Computed values

[r2SCAN] Ca2SrRa3Se3Te3 (Cm, no. 8): static dielectric constant ε0 = 12.2
[r2SCAN] Mg2RuGa3 (R-3m), -3% biaxial strain in the (0001) plane: lowest q = 0 optical phonon frequency ν_opt (minus sign if imaginary) = 57.18 cm-1
[HSE06] Al2Ni (P-3m1, no. 164): calculated E_gap = 0.00 eV
[r2SCAN+SOC] RuKCs2H6 (Fm-3m, no. 225): net magnetic moment μ = 0.10 μ_B/atom